{"compound": "nickel silicide NiSi64", "space_group": "P-43m", "system": "(111) slab, terminated by 16 Si, with 16 Si and Ni beneath, from the bulk band edges", "method": "HSE06 hybrid DFT", "ionisation energy [eV]": 5.15}
{"compound": "strontium yttrium aluminum oxide Sr6Y2Al4O15", "space_group": "C2", "system": "Al_{Y}", "method": "HSE06 hybrid DFT", "charge-state transition level (-2/0) referenced to the VBM [eV]": 5.33, "charge-state transition level (-2/0) under the CBM [eV]": 0.39}
{"compound": "PSe(100) surface", "space_group": "P2_1/c", "system": "Se-terminated, with PSe beneath, from the bulk band edges", "method": "HSE06 hybrid DFT", "electron affinity [eV]": 3.05}
{"compound": "zircon-type ZrSiO4", "system": "V_{O}-V_{Si}", "method": "HSE06 hybrid DFT", "remark": "v_O–v_Si can rearrange into a lower defect; v_Si can rearrange into a lower defect", "binding energy (> 0 is attractive) for (V_{O}-V_{Si})^-2 from V_{O}^+2 + V_{Si}^-4 [eV]": 5.58, "binding energy (> 0 is attractive) for (V_{O}-V_{Si})^-3 from V_{O}^+1 + V_{Si}^-4 [eV]": 3.53}